Simulation summary

Task: estimate the DFT-r2SCAN result for La4Ta2O11 (space group P42/n).
Answer: crystal density 7.25 g/cc, signed distance to the hull of all other phases (positive above) 23 meV per atom and cohesion energy 7.28 eV/atom

Task: estimate the DFT-r2SCAN result for AlPa2TaN6 (aluminum protactinium tantalum nitride) (space group P2_1/c, #14).
Answer: crystal density 10.58 g/cc, signed distance to the hull of all other phases (positive above) 81 meV per atom and cohesion energy 6.91 eV/atom

Task: estimate the DFT-r2SCAN result for Mg2HgCd2Au2I12 (space group P2_1/m, #11).
Answer: crystal density 5.44 g/cc and cohesion energy 2.13 eV/atom

Task: estimate the DFT-r2SCAN result for Al31VTe18S30 (space group P1, #1).
Answer: crystal density 3.26 g/cc, signed distance to the hull of all other phases (positive above) 21 meV per atom and cohesion energy 4.05 eV/atom

Q: What does DFT-r2SCAN give for Na3HI2 (space group Cmcm)?
A: The crystal density is 3.08 g/cc, the signed distance to the hull of all other phases (positive above) is 37 meV per atom and the cohesion energy is 2.39 eV/atom.

Task: estimate the DFT-r2SCAN result for intermetallic WNiPt (space group Pnma, #62).
Answer: crystal density 17.63 g/cc, signed distance to the hull of all other phases (positive above) 12 meV per atom, cohesion energy 6.31 eV/atom and electronic density of states at the Fermi level N(EF) 0.59 per eV per atom

Q: What does DFT (LDA) give for Y2PdN (yttrium palladium nitride) (space group Cmcm, #63)?
A: The crystal density is 7.18 g/cc, the signed distance to the hull of all other phases (positive above) is 132 meV per atom and the electronic density of states at the Fermi level N(EF) is 0.64 per eV per atom.

Q: What does DFT-r2SCAN give for ScZr8O9 (scandium zirconium oxide) (space group P-6, #174)?
A: The crystal density is 6.64 g/cc, the signed distance to the hull of all other phases (positive above) is 22 meV per atom, the cohesion energy is 7.10 eV/atom and the electronic density of states at the Fermi level N(EF) is 0.16 per eV per atom.

Task: estimate the r2SCAN+U result for Li2Mg3HfW2O12 (space group R3, #146).
Answer: crystal density 6.46 g/cc and signed distance to the hull of all other phases (positive above) 35 meV per atom

Q: What does r2SCAN+rVV10 give for alpha-SnSe (space group Pnma)?
A: The crystal density is 6.04 g/cc, the signed distance to the hull of all other phases (positive above) is -91 meV per atom and the cohesion energy is 3.56 eV/atom.
Measurements on it find a density of 6.18 g/cm³ (theoretical (fully dense) density) and a cohesive energy of 619 kJ/mol (heats of formation).

Task: estimate the DFT-r2SCAN result for intermetallic MgFeIr (space group P4/nmm, #129).
Answer: crystal density 9.99 g/cc, signed distance to the hull of all other phases (positive above) 39 meV per atom, cohesion energy 4.75 eV/atom and electronic density of states at the Fermi level N(EF) 0.36 per eV per atom

Q: What does DFT-r2SCAN give for LaNb3O9 (lanthanum niobium oxide) (space group Pna2_1, #33)?
A: The crystal density is 5.88 g/cc, the signed distance to the hull of all other phases (positive above) is -1 meV per atom and the cohesion energy is 6.89 eV/atom.